[r2SCAN+rVV10] PtGeTe [P2₁3, cubic]: calculated bandgap energy = 0.39 eV
[HSE06 hybrid DFT] Cu2ThSe3 [Cmcm]: calculated bandgap energy = 2.01 eV
[HSE06 hybrid DFT] Rb₂PtH₄ (rubidium platinum hydride) [P4₂/mnm, tetragonal]: calculated bandgap energy = 4.45 eV
[DFT (PBE)] Nb-Re-Ru compound Nb₂ReRu [Fm-3m, cubic]: calculated bandgap energy = 0.00 eV
[r2SCAN+rVV10] Rb₂CuTaSe₄ (rubidium copper tantalum selenide) [C2, monoclinic]: calculated bandgap energy = 2.00 eV
[DD-RSH-CAM] cubic lithium sulphide: calculated bandgap energy = 5.48 eV
[r2SCAN meta-GGA] ZrMn₂Pt₃Sb₃ (zirconium manganese platinum antimonide) [C222, orthorhombic]: calculated bandgap energy = 0.00 eV
[r2SCAN meta-GGA] ThCo₂As₂ (thorium cobalt arsenide) [P4/nmm, tetragonal]: calculated bandgap energy = 0.00 eV